Relaxed structures from a DFT study of P on C's site next to vanadium (V, which isn't a vacancy) on Si's site in SiC (P63mc); 4H polytype

They can include metastable forms, forms that only their symmetry keeps from distorting, and reference structures, such as a clean host or a free molecule. Many lattices were held, and may come from another functional. Learned potentials proposed many of the starting structures, and made any amorphous part.

A supercell with the defect (47 C, 1 P, 47 Si and 1 V atoms, charge +1, net moment 1 μB), relaxed in r2SCAN:
96
Lattice="9.2337 5.3311 0 -9.2337 5.3311 0 0 5.3311 10.0772" pbc="T T T"
Si 6.123 5.29 0.001
Si 0.031 10.621 0.001
P -1.535 2.656 1.655
C 1.591 2.667 1.885
C -6.152 5.327 1.887
C 3.074 5.328 1.886
C 6.131 5.283 1.893
C -3.103 5.377 1.891
C 0.026 5.378 1.892
C -4.615 7.994 1.89
C -1.539 8 1.892
C 1.537 7.994 1.89
C 4.565 7.998 1.885
C 0.025 10.614 1.893
Si -4.621 4.444 2.523
Si 1.545 4.444 2.523
Si 4.593 4.416 2.523
Si -6.124 7.099 2.519
Si -3.084 7.14 2.53
Si 0.007 7.14 2.53
Si 3.048 7.099 2.519
Si 1.564 9.747 2.523
Si -1.538 9.763 2.533
Si 0.169 1.683 2.559
Si -1.538 4.63 2.555
Si 5.99 7.015 2.557
C 1.542 4.439 4.412
C -1.538 4.459 4.42
C -6.152 7.102 4.409
C -3.073 7.115 4.434
C -0.003 7.115 4.434
C 3.076 7.102 4.409
C 6.14 7.102 4.418
C -4.621 9.769 4.414
C -1.538 9.771 4.435
C 1.545 9.768 4.415
C 4.616 9.77 4.412
C 0.02 12.432 4.419
Si -3.091 5.333 5.037
Si 0.014 5.333 5.037
Si 3.078 5.33 5.04
Si -7.681 7.998 5.044
Si -4.626 7.995 5.036
Si 1.549 7.995 5.036
Si 4.605 7.998 5.043
Si 7.696 7.996 5.012
Si -3.086 10.661 5.038
Si 0.009 10.661 5.039
Si 3.079 10.661 5.04
Si -1.538 7.999 5.071
C 0.015 5.319 6.917
C -4.638 7.991 6.913
C 1.56 7.992 6.914
C 4.613 7.998 6.921
C 6.139 10.65 6.915
C -6.157 10.663 6.926
C -3.085 10.684 6.909
C 0.006 10.685 6.909
C 3.078 10.663 6.926
C -1.539 13.329 6.907
C 1.541 13.33 6.923
C -1.54 8.005 7.029
Si -1.541 6.139 7.514
Si -3.159 8.935 7.535
Si 0.079 8.936 7.532
Si -1.54 11.557 7.548
Si 1.544 6.222 7.557
Si -6.168 8.891 7.559
Si 3.089 8.891 7.56
Si 6.15 8.871 7.552
Si -4.626 11.562 7.556
Si 1.546 11.563 7.557
Si 4.609 11.553 7.557
Si 0.003 14.203 7.553
C -1.54 6.042 9.416
V -1.531 7.94 9.429
C 6.146 8.86 9.447
C -3.211 8.969 9.393
C 0.137 8.973 9.394
C -4.631 11.567 9.449
C -1.54 11.553 9.447
C 1.553 11.57 9.449
C 0.007 14.192 9.447
C 1.536 6.223 9.452
C -6.177 8.89 9.451
C 3.1 8.89 9.45
C 4.617 11.553 9.452
Si 1.57 8.002 10.072
Si 4.615 7.994 10.075
Si -6.154 10.662 10.072
Si -3.094 10.69 10.072
Si 0.016 10.696 10.072
Si 3.076 10.662 10.071
Si -1.539 13.327 10.073
Si 1.54 13.326 10.075
Si 4.589 13.333 10.071

A supercell with the defect (47 C, 1 P, 47 Si and 1 V atoms, charge +1, net moment 1 μB), relaxed in HSE06:
96
Lattice="9.2337 5.3311 0 -9.2337 5.3311 0 0 5.3311 10.0772" pbc="T T T"
Si 6.123 5.29 0.002
Si 0.032 10.621 0.002
P -1.536 2.656 1.657
C 1.592 2.666 1.885
C -6.152 5.327 1.887
C 3.074 5.327 1.886
C 6.131 5.282 1.894
C -3.104 5.377 1.892
C 0.026 5.378 1.892
C -4.615 7.994 1.89
C -1.539 8 1.893
C 1.537 7.994 1.89
C 4.565 7.998 1.885
C 0.025 10.613 1.894
Si -4.621 4.444 2.523
Si 1.545 4.444 2.523
Si 4.592 4.416 2.523
Si -6.124 7.099 2.519
Si -3.084 7.14 2.53
Si 0.007 7.14 2.53
Si 3.048 7.099 2.519
Si 1.565 9.747 2.523
Si -1.538 9.762 2.534
Si 0.171 1.682 2.559
Si -1.538 4.632 2.556
Si 5.988 7.014 2.558
C 1.542 4.439 4.412
C -1.538 4.459 4.421
C -6.152 7.101 4.409
C -3.073 7.115 4.435
C -0.003 7.116 4.435
C 3.077 7.101 4.409
C 6.14 7.102 4.418
C -4.621 9.769 4.414
C -1.538 9.771 4.436
C 1.546 9.768 4.414
C 4.616 9.77 4.412
C 0.019 12.432 4.419
Si -3.091 5.333 5.037
Si 0.014 5.333 5.037
Si 3.077 5.33 5.039
Si -7.681 7.998 5.044
Si -4.626 7.995 5.035
Si 1.549 7.995 5.035
Si 4.605 7.998 5.043
Si 7.696 7.997 5.012
Si -3.086 10.661 5.038
Si 0.01 10.661 5.038
Si 3.079 10.661 5.04
Si -1.538 8 5.073
C 0.016 5.319 6.917
C -4.639 7.991 6.912
C 1.56 7.992 6.913
C 4.613 7.998 6.922
C 6.138 10.65 6.915
C -6.157 10.663 6.926
C -3.085 10.685 6.908
C 0.006 10.686 6.908
C 3.078 10.663 6.926
C -1.539 13.329 6.907
C 1.541 13.33 6.923
C -1.54 8.005 7.033
Si -1.541 6.137 7.512
Si -3.161 8.937 7.533
Si 0.081 8.938 7.531
Si -1.54 11.557 7.549
Si 1.544 6.222 7.557
Si -6.168 8.891 7.559
Si 3.089 8.891 7.56
Si 6.15 8.872 7.552
Si -4.626 11.562 7.557
Si 1.546 11.563 7.557
Si 4.609 11.553 7.557
Si 0.003 14.203 7.553
C -1.54 6.049 9.417
V -1.531 7.94 9.424
C 6.147 8.861 9.447
C -3.207 8.966 9.392
C 0.133 8.969 9.394
C -4.63 11.566 9.449
C -1.54 11.554 9.447
C 1.552 11.569 9.449
C 0.007 14.193 9.447
C 1.537 6.222 9.452
C -6.176 8.89 9.451
C 3.099 8.89 9.45
C 4.616 11.553 9.452
Si 1.57 8.001 10.071
Si 4.615 7.994 10.074
Si -6.153 10.662 10.072
Si -3.093 10.689 10.071
Si 0.016 10.694 10.072
Si 3.076 10.662 10.071
Si -1.539 13.327 10.073
Si 1.539 13.326 10.075
Si 4.588 13.333 10.071

A supercell with the defect (47 C, 1 P, 47 Si and 1 V atoms, charge +1, net moment 1 μB), relaxed in PBEsol:
96
Lattice="9.2337 5.3311 0 -9.2337 5.3311 0 0 5.3311 10.0772" pbc="T T T"
Si 6.121 5.292 0.003
Si -4.619 7.993 -0.001
Si 1.54 7.995 -0.001
Si 0.032 10.624 0.003
P -1.535 2.657 1.608
C 1.591 2.668 1.886
C -6.153 5.328 1.887
C 3.075 5.328 1.887
C 6.133 5.283 1.894
C -3.104 5.376 1.893
C 0.027 5.377 1.893
C -4.615 7.994 1.891
C -1.539 8 1.893
C 1.536 7.995 1.891
C 4.565 7.999 1.885
C 0.022 10.615 1.894
Si -4.621 4.444 2.523
Si 1.545 4.444 2.524
Si 4.593 4.418 2.524
Si -6.125 7.099 2.52
Si -3.083 7.139 2.532
Si 0.006 7.14 2.533
Si 3.049 7.099 2.52
Si 1.564 9.748 2.524
Si -1.538 9.762 2.535
Si 0.162 1.688 2.557
Si -1.538 4.622 2.553
Si 5.997 7.02 2.555
C 1.542 4.439 4.413
C -1.538 4.456 4.42
C -6.153 7.102 4.41
C -3.072 7.115 4.436
C -0.004 7.115 4.435
C 3.078 7.101 4.41
C 6.143 7.104 4.417
C -4.62 9.769 4.415
C -1.538 9.77 4.436
C 1.545 9.769 4.415
C 4.616 9.77 4.412
C 0.017 12.434 4.418
Si -3.091 5.332 5.035
Si 0.013 5.332 5.036
Si 3.078 5.33 5.041
Si -7.682 7.999 5.044
Si -4.625 7.995 5.036
Si 1.549 7.995 5.036
Si 4.606 7.999 5.043
Si 7.696 7.997 5.013
Si -3.085 10.662 5.037
Si 0.009 10.662 5.037
Si 3.079 10.661 5.041
Si -1.538 8 5.076
C 0.016 5.319 6.917
C -4.639 7.989 6.914
C 1.56 7.99 6.915
C 4.613 7.998 6.922
C 6.137 10.649 6.915
C -6.157 10.662 6.927
C -3.084 10.686 6.909
C 0.005 10.687 6.909
C 3.077 10.662 6.927
C -1.54 13.329 6.908
C 1.541 13.33 6.923
C -1.541 8.006 7.031
Si -1.542 6.139 7.514
Si -3.16 8.935 7.535
Si 0.079 8.936 7.532
Si 1.544 6.221 7.559
Si -6.168 8.891 7.561
Si 3.088 8.89 7.561
Si 6.15 8.871 7.553
Si -4.626 11.561 7.558
Si -1.541 11.558 7.55
Si 1.546 11.562 7.558
Si 4.609 11.552 7.559
Si 0.002 14.203 7.554
C -1.541 6.048 9.42
V -1.528 7.94 9.386
C 6.146 8.861 9.447
C -3.204 8.964 9.397
C 0.131 8.97 9.4
C -4.629 11.565 9.45
C -1.54 11.555 9.449
C 1.552 11.569 9.45
C 0.007 14.193 9.448
C 1.538 6.222 9.453
C -6.175 8.889 9.452
C 3.098 8.889 9.451
C 4.615 11.553 9.453
Si 1.568 7.999 10.074
Si -6.152 10.661 10.073
Si -3.091 10.69 10.075
Si 0.014 10.697 10.076
Si 3.075 10.661 10.072
Si -1.539 13.328 10.074
Si 4.591 13.331 10.074

A supercell with the defect (47 C, 1 P, 47 Si and 1 V atoms, charge +1, net moment 1 μB), relaxed in RPBE:
96
Lattice="9.2337 5.3311 0 -9.2337 5.3311 0 0 5.3311 10.0772" pbc="T T T"
Si 6.12 5.29 0.002
Si 1.54 7.995 -0.001
Si 0.033 10.622 0.003
P -1.535 2.657 1.629
C 1.591 2.668 1.885
C -6.153 5.328 1.887
C 3.075 5.328 1.886
C 6.133 5.283 1.894
C -3.105 5.376 1.892
C 0.027 5.377 1.893
C -4.615 7.994 1.891
C -1.539 8 1.892
C 1.536 7.994 1.891
C 4.565 8 1.885
C 0.022 10.614 1.894
Si -4.621 4.444 2.523
Si 1.545 4.444 2.524
Si 4.593 4.417 2.524
Si -6.125 7.099 2.52
Si -3.083 7.139 2.532
Si 0.006 7.14 2.532
Si 3.049 7.099 2.52
Si 1.564 9.748 2.525
Si -1.538 9.763 2.535
Si 0.165 1.686 2.558
Si -1.538 4.625 2.555
Si 5.994 7.018 2.556
C 1.542 4.439 4.412
C -1.538 4.457 4.42
C -6.153 7.101 4.41
C -3.072 7.115 4.435
C -0.004 7.115 4.435
C 3.077 7.101 4.41
C 6.142 7.104 4.418
C -4.621 9.769 4.415
C -1.538 9.771 4.435
C 1.545 9.769 4.415
C 4.616 9.77 4.411
C 0.017 12.434 4.419
Si -3.091 5.332 5.035
Si 0.014 5.333 5.036
Si 3.078 5.33 5.04
Si -7.682 7.998 5.044
Si -4.626 7.995 5.035
Si 1.549 7.995 5.035
Si 4.606 7.998 5.043
Si 7.696 7.996 5.013
Si -3.085 10.662 5.037
Si 0.009 10.662 5.037
Si 3.079 10.661 5.041
Si -1.538 8 5.074
C 0.017 5.318 6.917
C -4.64 7.989 6.913
C 1.561 7.99 6.914
C 4.613 7.998 6.922
C 6.136 10.649 6.915
C -6.157 10.663 6.927
C -3.084 10.686 6.909
C 0.005 10.687 6.909
C 3.077 10.662 6.927
C -1.539 13.329 6.907
C 1.541 13.33 6.923
C -1.541 8.006 7.027
Si -1.541 6.138 7.512
Si -3.161 8.935 7.534
Si 0.08 8.936 7.531
Si -1.541 11.558 7.55
Si 1.544 6.221 7.559
Si -6.168 8.891 7.561
Si 3.088 8.89 7.561
Si 6.15 8.871 7.553
Si -4.626 11.561 7.558
Si 1.546 11.562 7.558
Si 4.609 11.552 7.558
Si 0.002 14.203 7.554
C -1.541 6.04 9.418
V -1.528 7.939 9.402
C 6.146 8.86 9.447
C -3.211 8.969 9.395
C 0.138 8.974 9.398
C -4.63 11.566 9.449
C -1.54 11.554 9.448
C 1.553 11.569 9.449
C 0.007 14.192 9.448
C 1.537 6.223 9.453
C -6.176 8.89 9.452
C 3.1 8.89 9.451
C 4.616 11.553 9.452
Si 1.57 8 10.073
Si -6.153 10.661 10.073
Si -3.093 10.691 10.074
Si 0.015 10.698 10.075
Si 3.076 10.661 10.072
Si -4.619 13.324 10.076
Si -1.539 13.327 10.073
Si 4.589 13.332 10.073
